Calculated properties

At the optB88-vdW//r²SCAN+rVV10 level, the reaction O-H* + HfCl4 → O-HfCl3* + HCl on dried amorphous SiO2, with strained, exposed Si and 1.4 free OH per nm² (1.45 nm² cell) (remark: not checked against measurements; one patch of a glass that a learned potential made; the slab has a lower form) shows a reaction energy to the adsorbed products, relative to the separated reactants of -0.92 eV, a reaction energy to the fully separated products, referenced to the separated reactants of -0.47 eV and a product desorption energy of 0.45 eV.
According to ωB97M-V/SMD//B3LYP-D4, the aqueous cleavage of the Si-O bond of Si(CH=CH2)(OH)2-OSiH3 (a cluster model of a low-k film or a silane's monolayer) by water (3 further explicit waters, in pure water, associative path) (remark: this method missed its lab check) has an overall free-energy barrier ΔG‡ (25 °C, largest climb from the reactants or any earlier minimum) of 99.1 kJ mol⁻¹ and a log10 of the reaction rate per bond in 1/s from the Eyring equation for pure water at 25 °C of -4.6.
At the transition-state theory on optB88-vdW//r²SCAN+rVV10 level, the reaction [C6H15O3Si]* + HfCl4 → Cl* + [C6H15O3Si]HfCl3* at a full inhibitor layer of trimethoxy(propyl)silane (bound by Si(nPr)(OMe)3 → SiC6H15O3* + ½ H2; 1.9 per nm²) on clean Ru(0001) (1.57 nm² cell, gas at 10 Pa) (remark: not checked against measurements; from a constrained structure, not a true saddle; with estimated vibrations) shows a log10 k_fwd (k_fwd in s⁻¹, adsorbed reactant) at 250 °C of 5.0.
At the r²SCAN+rVV10 level, a vacuum-separated ZrO2 (001) slab containing 6 cation planes and constructed from the non-centrosymmetric orthorhombic structure (space group Pca2_1) (polar axis c, with 3 H2O taken up on each face and 1 × (H⁺ taken off on the positive face and H⁺ added on the negative face) per 27 Å² cell) (remark: not checked against measurements; rough, as the bare film leaves this phase) shows a H2O adsorption energy per cell relative to the bare film (negative = favorable) of -8.194 eV.
At the DD-PBE0 on HSE06 geometries level, an O monovacancy paired with a Mg-on-Al substitution (V_O–Mg_Al) in corundum (alumina) (charge 0, spin 1/2, about C1 symmetry, nucleus: Mg with 5 O at 1.94 to 2.08 Å, part of the defect, 3.28 Å from the atom with the most spin) shows a ²⁵Mg quadrupolar coupling constant CQ of 13.1 MHz and a spin density integrated over the atom's Voronoi cell of 0.177 electrons.
At the ωB97X-D3(BJ) level, gaseous Ru(OMe)2⁻ (quartet, anion of: dimethoxoruthenium) shows a Ru–O distance (center to ligand) of 1.963 Å and an O–Ru–O valence angle of 180 °.
At the ωB97M-V//ωB97X-D3(BJ) level, gaseous CH2=NH (name: methanimine) shows a first vertical ionization energy of 10.67 eV and an IP_ad of 9.81 eV.
According to r²SCAN-D4//ωB97X-D3(BJ), the gas-phase ion-pair formation e⁻ + Ta(OMe)5 → Ta(OMe)4⁺ + OCH3⁻ + e⁻ (remark: not checked against measurements) has a thermodynamic threshold energy at 0 K of 7.40 eV.
At the r²SCAN+rVV10 level, CHF3 adsorbed on bare bixbyite In2O3(111) (coverage 0.56 per nm², intact) shows a Q_Bader(adsorbate), net of -0.03 e and a vacuum level shift upon adsorption of -0.09 eV.
At the r²SCAN+rVV10 level, the etch step H(g) → H (on the site's neighbour Si), with none of the surface's bonds parted (the first reaction of H• near the Si-Si back bond of (*O)(*Si)(*SiH)SiH; O inserted in one of its back bonds) on H-terminated Si(100)-(2×1) (one H per dimer atom) (1.18 nm² cell) shows a product Si-H bond length (new bond) of 1.55 Å.
At the ωB97M-V//ωB97X-D3(BJ) level, the gas-phase reaction RuH(CO)2⁻ → Ru(CO)2⁻ + H (remark: not checked against measurements; unsure, as CCSD(T) disagrees) shows a D(0 K) of 3.16 eV.
At the ωB97M-V//ωB97X-D3(BJ) level, gaseous BMeF (name: fluoro(methyl)boron) shows a B 2p character of the excess-electron orbital in the relaxed anion of 38 %, a B 2s character of the excess-electron orbital in the relaxed anion of 30 %, a H 1s character of the excess-electron orbital in the relaxed anion of 6 %, a F 2p character of the excess-electron orbital in the relaxed anion of 5 %, a fraction of the relaxed anion's excess-electron orbital outside the occupied free-atom shells of 16 % and a √⟨r²⟩ of the excess-electron orbital at the anion's equilibrium structure of 2.0 Å.
According to r²SCAN molecular dynamics, one impact of a neutral 15 eV He atom on clean W(100) (incident along the normal, on a line that passes 1.18 Å from W at the top and 1.37 Å from W 1.5 Å below the top, slab at 0 K, at the moment of the greatest force on the projectile) (remark: one trajectory, not a mean) has a force F exerted on the projectile of 23.2 eV/Å, a d(projectile–nearest W) of 1.26 Å, an instantaneous penetration depth of the projectile from the topmost host atom (negative above it) of 1.90 Å and a kinetic energy (KE) of the impinging particle of 3.36 eV.
According to HSE, interstitial H near the interface of amorphous Al2O3 on β-Ga2O3(-201) (1.1 Å into the amorphous Al2O3 from interface 2, bonded to 1 O at charge +1, bonded to 1 Ga at charge -1) (remark: one site in one model) has a net spin moment, q = +1 of 0.00 μB, a shortest interatomic distance from the H atom to a bonded neighbour, O, charge state +1 of 0.971 Å and an IAO charge of the H atom, charge state +1 of 0.40 e.
At the LAK on r²SCAN geometries level, the metal with the most spin at an O vacancy (charge +1) in non-crystalline In–Ga–Zn oxide with [In]:[Ga]:[Zn] = 4:2:3 (remark: not checked against measurements; a learned potential made the glass; the isotropic part lacks core polarization; such forms are almost never the stable ones; most sites may ionize in a larger cell) shows an isotropic ¹¹⁵In hyperfine coupling (mean over 10 sites where that is In) of 2839 MHz, an isotropic ¹¹⁵In HFCC (minimum over 10 sites with In as that atom) of 1167 MHz, an isotropic hyperfine coupling constant (hfcc) of indium-115, maximum for the 10 sites in which that atom is indium of 5639 MHz and a scatter (1σ) of the isotropic ¹¹⁵In hyperfine coupling (over 10 sites where that is In) of 1237 MHz.
According to r²SCAN with semicore states, an O atom (bonded to 1 In, 1 Ga and 1 Zn at 1.82 to 2.16 Å) in non-crystalline In–Ga–Zn oxide with [In]:[Ga]:[Zn] = 1:1:2 (defect-free, quenched sample 1) (remark: such values missed their lab check; a learned potential made the glass; the sign means little, as η is near 1) has a ¹⁷O quadrupolar coupling constant C_Q of -4.54 MHz.
At the PBEsol + Landauer transport level, P substituting for Ni at the Σ9 (221)[1-10] symmetric tilt grain boundary in CsCl-type NiAl (4.06 solute atoms per nm²) (remark: the same calculation in r2SCAN missed its lab check on pure metals' clean boundaries; a lower structure may exist; may not be converged) shows an excess specific resistance relative to the clean boundary of 0.17 fΩ m², an AR of 1.23 fΩ m², a mean electron reflectivity of 56.6 % and a Landauer G/A of 0.4611 ×10¹⁵ S/m².
According to transition-state theory on rev-vdW-DF2//r²SCAN+rVV10, the reaction HfCl4 → HfCl3* + Cl* at a full inhibitor layer of butylphosphonic acid (bound by BuPO3H2 → PC4H10O3* + ½ H2; 5.6 per nm²) on bare TiN(100) (1.78 nm² cell, gas at 10 Pa) (remark: not checked against measurements; from a constrained structure, not a true saddle; its electronic state is in doubt; with estimated vibrations) has a log10 k_fwd (k_fwd in s⁻¹, adsorbed reactant) at 250 °C of -63.9.
According to rev-vdW-DF2, the reaction WOCl4(g) + 10 SiH3Cl(g) → WSi2(s) + 7 SiCl2(g) + SiO(g) + 15 H2(g) (remark: this method missed its lab check, putting depositions too far uphill) has a ZPE-uncorrected reaction energy (electronic energies only) of 7.45 eV, a ΔG_rxn (200 °C, each gas at 1 bar) of -0.46 eV, a ΔG_rxn (300 °C, each gas at 1 bar) of -1.92 eV and a ΔG_rxn (400 °C, each gas at 1 bar) of -3.40 eV.
According to optB88-vdW//rev-vdW-DF2, BH3 adsorbed on Rh(211) (remark: the same calculation in rev-vdW-DF2 missed its lab check on binding energies) has an adsorption Gibbs free energy ΔG_ads(T, p) at T = 200 °C and p = 10 Pa, harmonic approximation of -1.36 eV, an adsorption Gibbs free energy ΔG_ads(T, p) at T = 300 °C and p = 10 Pa, harmonic approximation of -1.11 eV and an adsorption Gibbs free energy ΔG_ads(T, p) at T = 400 °C and p = 10 Pa, harmonic approximation of -0.87 eV.
According to LAK + Boltzmann transport with a constant mean free path, Heusler Cu2TiAl (r2SCAN structure) (remark: the same calculation in r2SCAN missed its lab check) has an apparent carrier conc. n_Hall at 295 K (from magnitude of avg. RH) of 3.24 ×10²² cm⁻³ and a Hall mobility μH at 295 K per nanometer of mean free path of 1.67 cm² V⁻¹ s⁻¹.
At the HSE level, a C-on-O substitution (C_O) in m-hafnium oxide (on the O site with 3 Hf neighbours at a mean 2.08 Å, net spin 0 μB at charge +4 and 1 μB at charge +3, in a metastable form at charge +4) (remark: it has rearranged away from the named sites) shows a (4+/3+) CTL above the VBM of 2.40 eV and a (4+/3+) CTL below the CBM of 3.32 eV.
At the RPBE//r²SCAN+rVV10 level, the reaction MoCl5 → MoCl4* + Cl* on disordered RuO2 layer on Ru(0001), with 3.8 OH per nm² (a model of ruthenium's native oxide) (1.57 nm² cell) (remark: r2SCAN+rVV10 missed its lab check on barriers; a lower path may exist; includes a change of the surface's moments; includes a rearrangement of the surface; its electronic state is in doubt; one patch of a glass that a learned potential made; other bonds change too) shows an activation energy from the adsorbed state of 0.38 eV.
At the ωB97M-V//r²SCAN+rVV10 level, the reaction Zr* + 4 F* + 4 HBr(g) → Zr vacancy + ZrBr4(g) + 4 HF(g) at a top Zr atom (originally bonded to 6 F) on β-ZrF4(100) (1.54 nm² cell) (remark: r2SCAN+rVV10 missed its lab check on which materials etch) shows a net reaction energy per atom removed of 4.34 eV.